{"formula": "gaseous La(NH2)2⁺", "case": "singlet, cation of: diamidolanthanum", "xc": "ωB97X-D3(BJ)", "La–N interatomic distance (central atom to ligand) [Å]": 2.215, "angle N-La-N [degrees]": 107}
{"formula": "gaseous La(NH2)⁺", "case": "doublet, cation of: amidolanthanum", "xc": "ωB97X-D3(BJ)", "r(La-N) [Å]": 2.182}
{"formula": "gaseous La(NH2)", "case": "name: amidolanthanum", "xc": "ωB97X-D3(BJ)", "r(La-N) [Å]": 2.213}
{"formula": "gaseous La(NHtBu)3", "xc": "PBE0-D3(BJ)", "central-atom-to-ligand La-N distance [Å]": 2.284, "IAO net atomic charge on the central lanthanum atom [e]": 1.10, "central-atom La charge from Bader charge analysis [e]": 2.03}
{"formula": "gaseous La(NMe2)3", "xc": "PBE0-D3(BJ)", "central-atom-to-ligand La-N distance [Å]": 2.275, "IAO net atomic charge on the central lanthanum atom [e]": 1.10, "central-atom La charge from Bader charge analysis [e]": 1.99}